Compound & Space group & System & Theory & Mean outward shift of the defect site's first shell of neighbours [Å] & Largest shift of a host atom [Å] \\
\hline
NiAs-type PtSn & P6$_3$/mmc & neutral Sn$_\text{Pt}$, 32-site supercell & PBE & 0.123 & 0.174 \\
zirconium tin sulfide (ZrSn$_3$S$_8$) & C2/m & neutral V$_\text{S}$ (site 1 of 4), 24-site supercell & PBE+D3(BJ) & 0.021 & 0.629 \\
delta-MoN & P6$_3$mc & neutral V$_\text{N}$ (site 2 of 2), 32-site supercell & PBEsol & 0.031 & 0.103 \\
ordered ZnGe$_{0.5}$Si$_{0.5}$N$_2$ & Pc & neutral Ge$_\text{Zn}$ (site 1 of 2), 32-site supercell & PBE & 0.150 & 0.301 \\